Simulation summary

| Formula | Space group | System | Functional | Remark | Result |
|---|---|---|---|---|---|
| orthorhombic Hf₂Zr₂C₃S | Cmm2 | superlattice with 2/2 periodicity | SevenNet-0 (machine-learned potential) | - | atomic volume 13.9 Å^3/atom |
| hexagonal ZrMoMgC | P6₃mc | - | hybrid DFT (HSE06) | - | calculated band gap E_g 0.00 eV |
| orthorhombic Ti₂Cu₃Ag₃ | Pmm2 | superlattice with 1/1 periodicity | AM05 | doubtful: it includes the strain energy of another functional's geometry | heat of formation 0.04 eV atom⁻¹ |
| tetragonal Mn₄Al₂InGa | P4/mmm | superlattice with 1/1 periodicity | DFT (r2SCAN) | - | magnetic moment 1.63 Bohr magnetons per atom |
| monoclinic PdCuTe₂Se₂ | P2 | superlattice with 2/2 periodicity | hybrid DFT (HSE06) | - | atomic volume 21.8 Å^3/atom |
| MnFeCo2Ge2 | Pmc21 | 1 + 1 superlattice | DFT (r2SCAN) | - | average distance from Fe to its 13 nearest neighbors 2.717 Å |
| BaPbZn2Sb2F2 | P21/m | 2 + 2 superlattice | hybrid DFT (HSE06) | - | calculated band gap E_g 0.57 eV |
| orthorhombic MoWBC₂ | Pmm2 | superlattice with 2/2 periodicity | PET-MAD-S 1.6 (machine-learned potential) | - | bulk modulus 322 GPa |